Simulation summary

Task: estimate the r2SCAN+rVV10 result for Rb2SnBrCl5 (I4mm).
Answer: CBM effective mass 0.47 m_e

Q: What does r2SCAN+rVV10 give for CsTbCdSe3 (Cmcm)?
A: The CBM effective mass is 0.57 m_e.